Computed values

Within r²SCAN, an In atom (bonded to 4 O; to 5 O without the defect; 2.37 Å from the defect) at an O vacancy holding one H (charge +1; as H on metal; the missing O was bonded to 2 In and 1 Ga; nearest metals Ga at 1.7 Å, In at 2.0 Å, In at 2.4 Å, Ga at 3.3 Å and Zn at 3.8 Å) in low-density a-InGaZnO4 model with ρ = 4.75 g·cm⁻³ (remark: such values missed their lab check, which had only other elements; a learned potential made the glass) is found to have a quadrupole coupling C_Q of ¹¹⁵In of -413 MHz and a field-gradient asymmetry η of 0.82.